Simulation summary

AlN (aluminum nitride), C_{N}–Zr_{Al}, charge +1, spin 1/2, about C3v symmetry, nucleus: Zr with 3 N at 2.04 Å and 1 C at 2.10 Å, part of the defect, 2.1 Å from the atom with the most spin / hybrid DFT (HSE06) (remark: the isotropic part is numerically unsure by about 3 MHz; the isotropic part lacks core polarization) / isotropic hyperfine parameter a for zirconium-91: -319 MHz